Simulation summary

## Mg3Ga6As8 (P3m1)
r2SCAN meta-GGA results
formation energy from the elements: -0.48 eV atom⁻¹